Simulation summary

- Cs6AgI5 (space group P-3m1): r²SCAN+rVV10 calculated Eg 2.77 eV
- Sm2ScSi2 (space group P4/mbm): DFT-r2SCAN modulus of rigidity 61 GPa, Young's modulus 146 GPa
- Cu16Zn8RuSi7Te16S16 (space group P2): r²SCANh calculated band gap including spin-orbit coupling 0.97 eV, crystal density 5.21 g/cm^3, decomposition energy (negative if stable) 80 meV atom⁻¹
- BiIn2O3F3(010) surface (space group Pnma): r²SCAN+rVV10 surface energy per unit area 0.90 J m-2
- Be2AsBr (space group I-42d), (112) surface: r²SCAN+rVV10 surface energy per unit area 0.61 J m-2
- Ca2TaN3(100) surface (space group Cmc21): DFT-r2SCAN (remark: on (100), next to Ca and N) r2SCAN H2(g) dissociative chemisorption barrier 0.06 eV, r2SCAN H2* dissociation barrier 0.17 eV, r²SCAN transition state energy for dissociative chemisorption of H2 0.06 eV, adsorption energy ΔE_ads of H2 dissociated into neighboring fragments, calculated with r2SCAN -0.21 eV
- SrIrGa4 (space group Pmma): DFT-r2SCAN net magnetization 0.00 Bohr magnetons per atom
- chalcopyrite zinc silicon arsenide, H interstitial (H_{i}): the study of a defect (r²SCAN, against HSE06's band edges) defect formation energy E_f (EF at midgap, most favorable chemical potentials) 1.92 eV
- Zn3BeTe4(11-20) surface (space group R3m): r²SCAN+rVV10 VBM depth below vacuum 5.44 eV
- Ir2Ga (space group Pmma): DFT-r2SCAN net magnetization 0.00 Bohr magnetons per atom
- Lu2ZrN3 (space group P63/mmc), (10-14) surface: DFT-r2SCAN surface energy per unit area 2.07 J m-2
- CsTh2As3 (space group P-3m1): r²SCAN+rVV10 atomic volume 32.6 A^3/atom